Computed values

Calculations on lithium bismuthate in R-3c (+2% (0001) biaxial strain, out-of-plane dimension fixed) with PBE0@PBE yield a theoretical band gap of 1.99 eV. Experiment gives unstrained LiBiO3 (Pccn) an optical gap of 1.8 eV (diffuse reflectance).
Calculations on a 2D sheet of Ge2SSe with GLLB-SC yield a theoretical band gap of 1.81 eV.
Calculations on wurtzite AlN in P63mc (+2.4% uniaxial strain along [0001]) with HSE06@PBE yield a theoretical band gap of 5.52 eV. Experimentally, unstrained AlN (P63mc) has a band gap of 6.28 eV.
With PW91, we obtain for RuNiSi2 in P4/mmm (at p = 1.5 GPa) a theoretical band gap of 0.00 eV.